Calculated properties

When Cu substituting for Ir in IrSb (P63/mmc) (1 in 24) is calculated with optB86b-vdW (remark: doubtful: it includes the strain energy of another functional's geometry), the substitution energy is 0.12 eV.
When the (11-20) surface plane of HfTiPd4Al2 intermetallic (P-6m2, #187) (10.6 Å film) is calculated with PBEsol, the surface energy is 1.94 J/m2.
When Ni5AlSeS (Cmcm) is calculated with rev-vdW-DF2, the volume is 14.0 Å³/atom.
When the (010) surface of Zr2CoNi (P21/m) (8.0 Å film) is calculated with HSE12 (remark: doubtful: it includes the strain energy of another functional's geometry), the surface energy is 2.04 J/m2.
We ran PBEsol on the tantalum vanadium gallium germanide Ta4V4GaGe3 (P2/m, #10) and found that its bulk modulus is 203 GPa.
When Ge5As (C2/m) is calculated with r²SCAN, the formation energy is 0.30 eV/atom.
When a thin film exposing the (001) face of barium iridium arsenide BaIrAs2 (about 11 Å thick (on the ordered crystal's own axes), with Ni for the outermost Ir) is calculated with HISS, the density of states within about 0.2 eV of the Fermi level is 0.415 states/eV per atom.
When the cobalt niobium selenide CoNb2Se6 (C2/m, #12) is calculated with PBEsol+DMFT, the largest lasting moment of a d shell in the paramagnet is 0.851 μB, the largest instantaneous moment of a d shell is 1.684 μB and the mass enhancement of the quasiparticles is 2.325.
When a neutral S vacancy in LaCu2Bi2S2O4 (I4/mmm) (33-atom cell, from the pure elements) is calculated with LDA (remark: doubtful: it includes the strain energy of another functional's geometry), the formation energy is 1.65 eV.
When a neutral C monovacancy in lanthanum ruthenium zinc carbide LaRu2Zn2C (P4/mmm, #123) (24-atom cell, from the pure elements) is calculated with PET-MAD-S 1.6 (machine-learned potential), the formation energy is 1.59 eV.
We ran SevenNet-l3i5 (machine-learned potential) on the magnesium beryllium zinc oxide MgBeZn2O4 (I-42m, #121) and found that its lowest optical phonon at the zone centre (negative if imaginary) is 162.7 cm⁻¹.
We ran r²SCAN on the (100) surface plane of sodium silver chloride Na2AgCl3 (Immm, #71) (7.9 Å film) and found that its surface energy is 0.38 J/m2.
We ran PBEsol on the (110) surface plane of RuPdGa2 intermetallic (P4/mmm, #123) (8.6 Å film) and found that its density of states within about 0.2 eV of the Fermi level is 0.496 states/eV per atom.
We ran r²SCAN on FeSeS (P2/m, #10) and found that its volume is 15.0 Å³/atom.
We ran r2SCAN+rVV10 on the hafnium cobalt tin antimonide Hf8Co4SnSb3 (Cm, #8) and found that its density of states within about 0.4 eV of the Fermi level is 0.621 states/eV per atom and its energy of mixing from Hf2CoSn and Hf2CoSb in the P21/m structure is 0.317 meV/atom.
When the terbium nickel silicide TbNi2Si2 (I4/mmm, #139) is calculated with r2SCAN+SOC, the net magnetic moment is 1.24 μB/atom.
We ran HSE06+D3 on an ultrathin sheet of Zr3S5Te (P31m, #157) (1 layer) and found that its theoretical smallest direct gap is 2.034 eV.
In the lab, Co (Fm-3m) shows a saturation moment per atom of 1.7 μB (fcc, approximate value). When fcc cobalt is calculated with r²SCAN, the net magnetic moment is 1.81 μB/atom.
We ran MACE-MPA-0 (machine-learned potential) on PdNi5Te3Se5 (Cm) and found that its volume is 19.9 Å³/atom.
When the (100) surface plane of Tl5Br4I (C2/m, #12) (13.5 Å film) is calculated with HSE06, the theoretical smallest direct gap is 3.226 eV.
When the barium strontium tantalum oxide Ba2SrTaO6 (P2_1/c, #14) is calculated with HSE06, the density of states within about 0.4 eV of the Fermi level is 0.618 states/eV per atom.
We ran r²SCAN on Ba2Mg2BiSbH2 (P2_1/m, #11) and found that its shear modulus (Hill average) is 22.66 GPa, its Young's modulus (Hill average) is 55.08 GPa, its Poisson's ratio (Hill average) is 0.215, its longitudinal speed of sound in a polycrystal is 3.468 km/s, its transverse speed of sound in a polycrystal is 2.089 km/s and its elastic Debye temperature is 231.5 K.
When BaTiNiP2 (I-4m2) is calculated with r²SCAN, the lattice constant a is 3.934 Å and the lattice constant c is 13.05 Å.
When the (010) surface plane of Cs2NiPo2 (Immm, #71) (4.2 Å film) is calculated with r²SCAN (remark: doubtful: the gap is so narrow that the bands may be crossed or inverted), the theoretical smallest direct gap is 0.135 eV.
We ran rVV10 on the ruthenium platinum oxide RuPt2O6 (P-31m, #162) and found that its theoretical band gap is 0.00 eV.
We ran r²SCAN on a neutral Pd monovacancy in scandium palladium arsenide Sc5Pd2As (Fmmm, #69) (32-atom cell) and found that its mean outward shift of the defect site's first shell of neighbours is -0.018 Å and its largest shift of a host atom is 0.260 Å.
When the (11-20) surface plane of cesium indium vanadium chloride CsInVCl6 (P312, #149) (6.5 Å film) is calculated with HISS (remark: not the ground state), the electron affinity is 3.37 eV.
When the tungsten rhenium telluride WReTe4 (P-1, #2) is calculated with HSE06+D3(BJ), the density of states within about 0.4 eV of the Fermi level is 0.217 states/eV per atom.
When the (100) surface of Co2Al (Cmmm) (6.0 Å film) is calculated with PBEsol, the work function is 4.93 eV.
We ran r2SCAN+rVV10 on the (001) surface plane of gold bismuth arsenide AuBiAs (P2_13, #198) (13.1 Å film) and found that its density of states within about 0.2 eV of the Fermi level is 0.364 states/eV per atom.
We ran r²SCAN on a sheet of CoSb2O3Br2 (P-1) (1 layer) (remark: not the ground state) and found that its ionization energy is 5.73 eV.
When a neutral S monovacancy (next to 4 Cd) in Cd3Zn3S2Se4 (P3m1, #156) (48-atom cell, from the pure elements) is calculated with PBEsol, the formation energy is 2.62 eV.